trigonal WNbS2Se2 (P3m1), biaxially strained by +2.4% in the (0001) plane; DFT (LDA); density of states within about 0.2 eV of the Fermi energy: 0.482 states/eV per atom
hexagonal lanthanum oxysulphide (P-3m1), biaxially strained by +1.2% in the (11-20) plane; DFT-PBEsol; ε_⊥ (normal to the (11-20) plane): -1.040 %